Compound & Space group & Case & Theory & Remark & Result \\
\hline
clean (10$\bar{1}$0)-oriented AlN surface & - & O atom (in C5H2F5O2; bonded to C, and to Al of the surface; accepting an H bond from O) of reacted hexafluoroacetylacetone (enol) (split into C5H2F5O2 (on Al and N) and F (on Al)), adsorption density 1.08 nm⁻² & r2SCAN+rVV10 & other products may be lower & O–C bond length 1.42 angstrom; O(adsorbate)-Al(surface) bond distance 1.83 angstrom; H-bond distance as acceptor, measured to the H on the donor O 1.66 angstrom; height above the topmost non-hydrogen atom of the adsorbate-free surface 1.7 angstrom \\
C & Fd-3m & B on C's site next to O on C's site, charge -2, C1 symmetry & HSE06 at r2SCAN's lattice & - & O-C bond distance at the defect site 1.339 angstrom; B-O bond distance at the defect site 1.441 angstrom \\
Cu(111) (clean surface) & - & O atom (bonded to C, and to 3 Cu of the surface) of intact adsorbed OCH3, adsorption density 1.14 nm⁻² & r2SCAN+rVV10 & - & O–C bond length 1.43 angstrom; O(adsorbate)-Cu(surface) bond distance 2.00 angstrom; height above the topmost non-hydrogen atom of the adsorbate-free surface 1.3 angstrom \\
hydroxylated β-Ga$_2$O$_3$(010) surface with 5.8 terminal and 5.8 bridging OH groups per nm² & - & O atom (in C4H10GaO; bonded to C and Ga, and to Ga of the surface; accepting an H bond from O) of the adsorbed product of the step O-GaEt2* + N2O → O-GaEt(OEt)* + N2 (earlier: GaEt3 binds at O-H and loses Et as C2H6), adsorption density 0.73 nm⁻² & r2SCAN+rVV10 & the product may have lower forms & O–C bond length 1.45 angstrom; O–Ga bond length 1.90 angstrom; O(adsorbate)-Ga(surface) bond distance 2.14 angstrom; H-bond distance as acceptor, measured to the H on the donor O 1.85 angstrom; height above the topmost non-hydrogen atom of the adsorbate-free surface -0.3 angstrom \\
bare α-Al2O3(1-102) & - & O atom (bonded to C, and to Al of the surface) of intact adsorbed acetic acid, coverage 0.82 per nm² & r2SCAN+rVV10 & at best metastable, as a reacted form is lower & O–C bond length 1.29 angstrom; O(adsorbate)-Al(surface) bond distance 1.85 angstrom; height above the topmost non-hydrogen atom of the adsorbate-free surface 1.3 angstrom \\
amorphous HfO$_2$ with 6.7 OH groups/nm² & - & O atom (in C9H21O3Ti; bonded to C and Ti; accepting an H bond from O; one of 2 alike) of the adsorbed product of the step O-H* + Ti(OiPr)4 → O-Ti(OiPr)3* + iPrOH, adsorption density 0.84 nm⁻² & r2SCAN+rVV10 & one small patch, and a learned potential made the glass; the product may have lower forms & O–C bond length 1.41 angstrom; O–Ti bond length 1.89 angstrom; H-bond distance as acceptor, measured to the H on the donor O 1.77 angstrom; height above the topmost non-hydrogen atom of the adsorbate-free surface 0.5 angstrom \\
α-cristobalite SiO$_2$ (101) with silanol number α$_{OH}$ = 4.9 nm⁻² (single silanols) & - & O atom (in C4H10O2Sb; bonded to C and Sb) of the adsorbed product of the step O-H* + Sb(OEt)3 → O-Sb(OEt)2* + EtOH, adsorption density 0.61 nm⁻² & r2SCAN+rVV10 & the product may have lower forms & O–C bond length 1.43 angstrom; O–Sb bond length 1.94 angstrom; height above the topmost non-hydrogen atom of the adsorbate-free surface 2.3 angstrom \\